First-principles data

A magnesium-site vacancy in rhombohedral MgCd4S5 (R3m) (at the defect's most favorable μ limit) was studied in r²SCAN+rVV10 with HSE06 band edges (remark: further charges may be stable), where its formation energy with Fermi level in mid gap equals 2.12 eV.

Within r²SCAN+rVV10 with HSE06 band edges, N vacancy in La4N2Se3 (C2/c) (remark: further charges may be stable) is found to have a transition level above valence band (+3/+2) of 1.07 eV, a transition level below conduction band (+3/+2) of 1.32 eV, a transition level above valence band (+2/+1) of 2.09 eV and a transition level below conduction band (+2/+1) of 0.30 eV.

Within r²SCAN with HSE06 band edges, a samarium antisite on the lithium site in trigonal Li3SmSb2 (P-3m1) (under growth conditions most conducive to the defect, on the 1a site at (0, 0, 0)) (remark: further charges may be stable) is found to have a formation energy with Fermi level in mid gap of 0.59 eV.

Within DFT-HSE06, the complex formed by scandium substituting for gallium and boron substituting for gallium in gallium nitride is found to have a net spin moment (charge +1) of 1 μB and a net spin moment (charge 0) of 0 μB.